Computed values

crystal, symmetry, functional, electron DOS mass mde [m_e], effective density of states at the conduction band edge at 300 K [cm^-3], splitting between the lowest and second-lowest conduction bands [eV], hole effective mass [m_e], density-of-states mass md* for holes [m_e], Nv at 300 K [cm^-3]
CsAuBr2, R-3m, r2SCAN+rVV10, 0.70, 1.5e+19, 2.56, 2.3, 4.7, 2.5e+20